Computed values

Calculations on Y2TeSeF2 (C2/m) (+1% biaxial strain parallel to (010), zero out-of-plane strain) with r2SCAN yield an energy relative to the unstrained cell of 2.280 meV/atom and a mean in-plane stress, positive in tension of 1.571 GPa.

With SevenNet-l3i5 (machine-learned potential), we obtain for zinc-blende BeSe (F-43m) (-2.4% biaxial strain in the (111) plane) an energy relative to the unstrained cell of 11.03 meV/atom and a mean in-plane stress, positive in tension of -4.321 GPa.

With CHGNet 0.3.0 (machine-learned potential), we obtain for Y2ZnIn (Fm-3m) ((110) biaxial strain, ε = +1%) an energy relative to the unstrained cell of 0.586 meV/atom and a mean in-plane stress, positive in tension of 0.355 GPa.

With PET-OMat-S (machine-learned potential), we obtain for Y2FeZnC (P4/mmm) (uniaxially strained by +1.2% along [110]) an energy relative to the unstrained cell of 0.803 meV/atom and a uniaxial stress, positive in tension of 1.157 GPa.